Computed values

- CuCd<sub>4</sub>As<sub>3</sub> (space group P-6m2, #187): MACE-MPA-0 (machine-learned potential) (remark: doubtful: it relaxed to a cell whose proportions differ from the given one's by over 8%) ΔE<sub>f</sub> 0.12 eV per atom
- Zr<sub>2</sub>RuNb<sub>2</sub>N<sub>5</sub> (space group R3m, #160): WC ΔE<sub>f</sub> -1.39 eV per atom
- CoNi<sub>3</sub>SiGe<sub>3</sub> (space group Pm, #6): DFT-LDA (remark: doubtful: it includes the strain energy of another functional's geometry) ΔE<sub>f</sub> -0.45 eV per atom
- ZrTi2TaSi8 (space group Pmm2): GGA-PBEsol ΔE<sub>f</sub> -0.61 eV per atom
- HfTi<sub>7</sub>Si<sub>7</sub>Ge (space group Pm, #6): PET-OMat-S (machine-learned potential) ΔE<sub>f</sub> -0.74 eV per atom
- Ag<sub>2</sub>GeO<sub>3</sub> (space group Cmc2<sub>1</sub>, #36): DFT-LDA (remark: doubtful: it includes the strain energy of another functional's geometry) ΔE<sub>f</sub> -1.00 eV per atom
- VTa3Si4 (space group Pmmm): PET-OMat-S (machine-learned potential) ΔE<sub>f</sub> -0.22 eV per atom
- Pt<sub>2</sub>Cu<sub>3</sub>Al<sub>5</sub> (space group P4/mmm, #123): GGA-PBE ΔE<sub>f</sub> -0.49 eV per atom